Simulation summary

r²SCAN+rVV10 predicts that the reaction SiH2Cl2(g) → SiH2Cl* + Cl* (dissociative adsorption) at neighbouring atoms of two dimers in one row (bare Ge and bare Ge) on otherwise H-terminated Si(001)-(2×1) (cell cross-section 2.36 nm² parallel to the surface) has a d(Si–Ge) at the TS (bond formed) of 2.60 angstrom, a d(Cl–Ge) at the TS (bond formed) of 2.44 angstrom, a TS bond length of the Si–Cl bond that is cleaved of 2.30 angstrom and a lower bound on the imaginary vibrational wavenumber of the transition state of 102 cm^-1.

r²SCAN+rVV10 gives the reaction Si3H8(g) → Si2H5* + SiH3* (dissociative adsorption) at the two atoms of one dimer (bare Ge and bare Ge) on otherwise H-terminated Ge(001)-(2×1) (cell cross-section 2.56 nm² parallel to the surface) a TS bond distance Si-Ge, shorter of the two bonds formed in the reaction of 2.81 angstrom, a TS bond distance Si-Ge, longer of the two bonds formed in the reaction of 3.38 angstrom, a TS bond length of the Si–Si bond that is cleaved of 2.50 angstrom and a lower bound on the imaginary vibrational wavenumber of the transition state of 95 cm^-1.